Formula, Space group, Functional, Strongest Raman line [cm-1], Strongest Raman line percent of area, Strongest Raman line efficiency [×10⁻⁹ per cm per sr], Total Raman efficiency [×10⁻⁹ per cm per sr], Mean electronic permittivity
Cu2ZnSiTe2Se2, C2, DFT-r2SCAN, 179, 27, 8600, 32000, 9.77
Ag2CdSiSe2S2, Fmm2, DFT-r2SCAN, 253, 25, 1300, 4900, 6.48
Mg2Sn2AsP3, C2, r2SCAN+rVV10 and r2SCAN, 209, 14, 890, 6400, 8.45
Cu2CdSiTe2S2, C2, DFT-r2SCAN, 278, 27, 5300, 19000, 8.74